DFT results

Within PET-OMat-S (machine-learned potential), V2CSi in R-3m, #166 is found to have a C11 of 283.9 GPa, a C12 of 116.9 GPa, a C13 of 131.4 GPa, a C33 of 326.9 GPa and a C44 of -3.41 GPa.
RbTi2CP in P4mm was studied in PBEsol, where its C11 equals 126.6 GPa, its C12 equals 70.32 GPa, its C13 equals 16.10 GPa, its C33 equals 58.96 GPa and its C44 equals 0.05 GPa.
Bi2O2Te in I4/mmm (on the lattice of Bi2O2Se) was studied in CHGNet 0.3.0 (machine-learned potential), where its C11 equals 90.31 GPa, its C12 equals 72.26 GPa, its C13 equals 36.35 GPa, its C33 equals 60.47 GPa and its C44 equals -3.53 GPa.
Ni3Cu3Si2 in R-3m, #166 was studied in PET-OMat-S (machine-learned potential), where its C11 equals 277.6 GPa, its C12 equals 144.7 GPa, its C13 equals 111.4 GPa, its C33 equals 282.0 GPa and its C44 equals 29.41 GPa.
Mg2ZnP2 in I4/mmm, #139 was studied in PBEsol (remark: doubtful: the cell is unstable against strain in DFT), where its C11 equals 100.8 GPa, its C12 equals 38.54 GPa, its C13 equals 15.75 GPa, its C33 equals 157.0 GPa and its C44 equals -39.46 GPa.
GaAl2BN4 in P3m1, #156 was studied in MACE-MPA-0 (machine-learned potential), where its C11 equals 230.8 GPa, its C12 equals 239.5 GPa, its C13 equals 83.30 GPa, its C33 equals 450.0 GPa and its C44 equals 79.47 GPa.
Within SCAN, Mo in Fm-3m, #225 (remark: doubtful: the cell is unstable against strain in DFT) is found to have a C11 of 68.64 GPa, a C12 of 334.9 GPa and a C44 of -45.33 GPa.
Within r2SCAN, ZrS2 in Fm-3m is found to have a C11 of 239.5 GPa, a C12 of 47.88 GPa and a C44 of -0.95 GPa.
Pd2CuSb in P-6m2, #187 was studied in PET-MAD-S 1.6 (machine-learned potential), where its C11 equals 123.1 GPa, its C12 equals 126.0 GPa, its C13 equals 91.00 GPa, its C33 equals 202.1 GPa and its C44 equals 43.83 GPa.
Within MACE-MPA-0 (machine-learned potential), CoNiCu4 in R-3m, #166 is found to have a C11 of 82.52 GPa, a C12 of 98.57 GPa, a C13 of 89.55 GPa, a C33 of 105.0 GPa and a C44 of 15.06 GPa.
NiCuAl in F-43m, #216 was studied in EAM (force field), where its C11 equals 119.0 GPa, its C12 equals 102.7 GPa and its C44 equals -2.74 GPa.
ordered CuCl0.5I0.5 in R-3m, #166 was studied in MACE-MPA-0 (machine-learned potential), where its C11 equals 61.39 GPa, its C12 equals 41.75 GPa, its C13 equals 32.46 GPa, its C33 equals 67.55 GPa and its C44 equals -0.67 GPa.
AgCu3Co2Sn2 in R3m was studied in MACE-MPA-0 (machine-learned potential), where its C11 equals 102.2 GPa, its C12 equals 126.1 GPa, its C13 equals 74.26 GPa, its C33 equals 210.6 GPa and its C44 equals 2.73 GPa.
Within PBEsol, WS3 in P4/nmm, #129 is found to have a C11 of 94.11 GPa, a C12 of 54.53 GPa, a C13 of 6.24 GPa, a C33 of 9.64 GPa, a C44 of -0.59 GPa and a G_Hill of 14.47 GPa.
Within PET-MAD-S 1.6 (machine-learned potential), Al6N5As in P3m1, #156 is found to have a C11 of 288.9 GPa, a C12 of 99.24 GPa, a C13 of 63.63 GPa, a C33 of 90.01 GPa and a C44 of -174.4 GPa.
Within PET-OMAD-S (machine-learned potential), Li2HgGa2As in P3m1, #156 is found to have a C11 of 55.97 GPa, a C12 of 57.48 GPa, a C13 of 34.24 GPa, a C33 of 71.16 GPa and a C44 of 19.60 GPa.